Computed values

[RPBE] diffusion of N along a Σ9 (114)[1-10] symmetrical tilt grain boundary in body-centred cubic Ta (remark: the same calculation in r2SCAN missed its lab check): N_i migration barrier, [1-10] direction = 1.81 eV, N_i migration barrier, [22-1] direction = 1.81 eV